{"compound": "hydroxylated monoclinic HfO2(001), with 7.6 bridging OH per nm²", "system": "Hf atom (in Cl3Hf; bonded to 3 Cl, and to 3 O of the surface) of the adsorbed product of the step O-H* + HfCl4 → O-HfCl3* + HCl, coverage 0.95 per nm²", "method": "r2SCAN on r2SCAN+rVV10 geometries", "remark": "the product may have lower forms", "ground-state Bader charge of Hf [e]": 2.52, "Bader charge of Hf with the core hole (hole charge included) [e]": 2.59, "screening electrons gained by the adsorbate with the core hole (Bader count, which overstates charge transfer)": 0.40}